Calculated properties

Fe2O16Se4Zn (#2) by r2SCAN+U -> ΔEf -1.02 eV atom⁻¹
AsC4HfNb2Ti2 (#166) by r²SCAN -> ΔEf -0.88 eV atom⁻¹
As3GeKSi2 (#12) by r2SCAN+rVV10 -> ΔEf -0.27 eV atom⁻¹
Y5Si4 (Pnma) by DFT-LDA -> ΔEf -0.84 eV atom⁻¹
Mo5W3 (#25) by r²SCAN -> ΔEf 0.00 eV atom⁻¹
As2CuGaK2 (#84) by r2SCAN+rVV10 -> ΔEf -0.45 eV atom⁻¹
HfO4Sn (#18) by r²SCAN -> ΔEf -2.80 eV atom⁻¹
CuI2Li (#122) by r²SCAN -> ΔEf -0.78 eV atom⁻¹